| formula | space group | case | method | ΔEf [eV] |
|---|---|---|---|---|
| ZrIr7 | Fm-3m, #225 | neutral Ir vacancy (V_Ir) (next to 10 Ir and 2 Zr), 32-atom cell, Ir-rich | PET-OMAD-S (machine-learned potential) | 2.08 |